First-principles data

[r2SCAN+rVV10] BaMo6Te6 [P-6]: Vzz(Ba) = 2.41 ×10²¹ V/m², asymmetry parameter of the electric field gradient at Ba = 0.00, Ba quadrupolar coupling magnitude = 13.8 MHz, highest Ba NQR frequency = 6.89 MHz
[DFT-r2SCAN] Sc3YZn4 [P4/mmm]: Vzz(Y) = -2.10 ×10²¹ V/m², asymmetry parameter of the electric field gradient at Y = 0.00, Vzz(Zn) = -0.36 ×10²¹ V/m², asymmetry parameter of the electric field gradient at Zn = 0.56, Zn quadrupolar coupling magnitude = 1.08 MHz, highest Zn NQR frequency = 0.306 MHz